When Ru at an interstitial site (Ru_i) in sapphire (Al2O3) (charge +3, spin 1/2, about C1 symmetry, nucleus: Al with 6 O at 1.85 to 1.99 Å, 3.37 Å from the atom with the most spin, the lower in isotropic coupling's size of 2 such) is calculated with DD-PBE0 on HSE06 geometries, the quadrupole coupling constant C_Q(²⁷Al) is 1.52 MHz and the Voronoi spin population of the atom is 0.003 electrons.